DFT results

formula, symmetry, system, functional, remark, result
chalcopyrite Ga₀.₅Al₀.₅N, -, -, HSE06+D3, -, formation energy per atom -1.11 eV/atom
CuGaSeS, Cc, -, DD-r2SCANH with spin-orbit coupling, -, difference between the lowest direct and fundamental band gaps (E_dir − Eg) in DD-r2SCANH 0.00 eV
BaCuSn₂, Cmcm, -, GGA-PBEsol, -, G-modulus 30 GPa; Young modulus 77 GPa
ordered ZnSe₀.₂₅S₀.₇₅, I4̄2m, -, HSE, -, calculated direct gap Eg^dir 3.09 eV
Al₄Co₅Mn, P4/mmm, -, r²SCAN, -, ρ 6.65 g/cm3; E_compound − E_competing phases 16 meV/atom; cohesive energy per atom 4.57 eV/atom; density of states at the Fermi energy 0.26 per eV per atom
AgGaS₄Zn₂, I4̄2m, -, HSE, -, calculated direct gap Eg^dir 2.65 eV; calculated band gap including spin-orbit coupling 2.65 eV; ρ 4.35 g/cm3; E_compound − E_competing phases 8 meV/atom
KNbS5, P21/c, (101) surface, r²SCAN, -, E_surf 0.17 J m-2
WMo2O6, P42/mnm, -, r2SCANh, -, net magnetization 0.00 μ_B/atom
CuPb₃Y₅, P6₃/mcm, -, r²SCAN, -, bulk modulus K 64 GPa
AgCuGeHgS₄, I4̄, -, r2SCAN+rVV10, -, bulk modulus K 71 GPa
ordered Mg₀.₅Hg₀.₅Se, I4̄2d, "temperature: 300, mass of: Hg, mass: 112.4", "Boltzmann equation in r2SCAN, with Hg's mass set to 112.4", -, "relative coherence contribution to the lattice thermal conductivity at room temperature (BTE, r2SCAN, one element's mass changed) 12.58 %; four-phonon scattering fraction for heat-carrying modes at room temperature from the Boltzmann transport equation with r2SCAN and an altered atomic mass for one element 34.7 %; phonon mean free path at 50% cumulative lattice thermal conductivity at room temperature (BTE, r2SCAN, one element's mass changed) 25.1 nm; BTE-calculated LTC along the a axis at room temperature using r2SCAN with one element assigned a different mass 0.98 W/m·K; b-axis lattice thermal conductivity at room temperature (BTE, r2SCAN) with the atomic mass of one element changed 0.98 W/m·K; phonon thermal conductivity in the c direction at room temperature from the BTE with r2SCAN force constants and one element assigned a different mass 1.12 W/m·K"
Al₂Ir₃Ti, P3̄m1, -, r²SCAN, the magnetic order is undecided, maximum atomic magnetic moment μ_max 0.29 Bohr magnetons; magnetization 0.13 T; magnitude of the spin polarisation of the Fermi-level density of states 70 %; energy of the lowest non-ferromagnetic order relative to the ferromagnetic state 3 meV per magnetic atom
B₃₆CMg₃Si₉, R3m, -, r²SCAN, -, cell volume per atom 9.8 Å^3/atom
CdSc2Se4, Fd-3m, -, strained cells' stresses (r2SCAN+rVV10), -, longitudinal modulus CL as entered in AMSET 95 GPa
Sc2Te3, C2/m, -, "r2SCAN+rVV10 with the gap of HSE06, with independent particles", -, film extinction coefficient at 193 nm 1.64; refractive index n of the film at 193 nm 1.70
O₆ScV₂, P1, -, r2SCAN+U, -, formation energy per atom -2.78 eV/atom
B₂Ir₇Lu₃, R3̄m, -, r²SCAN, -, cell volume per atom 15.3 Å^3/atom
Tb3Co2Ge3, Cmcm, "wavelength: 633, thickness: 10", "r2SCAN, from the optical spectrum", -, plasma frequency ωp of the free electrons 1.92 eV
CdMnO₆Sn₂, R3, -, r²SCAN, without LO-TO splitting, ω_max(Γ) 614 cm^-1
Al₄As₄SeZn, R3m, -, G0W0 with spin-orbit coupling, -, calculated electronic band gap 2.37 eV
MnNiSi, Pnma, -, "r2SCAN+DMFT at 600 K with a fixed double counting, paramagnetic, with an assumed rate for phonons", -, DMFT-calculated specific electrical resistance at 600 K 200 μΩ·cm; Seebeck coefficient S of the paramagnetic phase at T = 600 K from DMFT 2 uV/K
GeIr₂Sr₂, C2/c, -, r²SCAN, -, bulk modulus K 88 GPa
O₆Pd₃Sr, Cmmm, -, r²SCAN, -, bulk modulus K 178 GPa
cubic perovskite CaCsF₃, Pm3̄m, temperature: 300, HSE, -, BTE-predicted c-direction phonon thermal conductivity κph at room temperature in HSE06 2.79 W/m·K